Computed values

## Mo4S6TeSe, sheet
WC results
remark: doubtful: it includes the strain energy of another functional's geometry
enthalpy of mixing from the two-dimensional end members Mo₂S₃Se and Mo₂S₃Te of the same structure type: 2.267 meV/atom